## low-density a-InGaZnO4 (ρ = 4.75 g/cm³), O atom (bonded to 1 In, 1 Ga and 2 Zn at 1.85 to 2.20 Å), defect-free, quenched sample 5
DFT-r2SCAN results
remark: such values missed their lab check; a learned potential made the glass
¹⁷O quadrupole coupling C_Q (eQV_zz/h): -2.79 MHz
asymmetry parameter η of the electric field gradient tensor: 0.39